Computed values

Within SevenNet-l3i5 (machine-learned potential), SrFe2O4 in Imma is found to have a B0 of 128 GPa.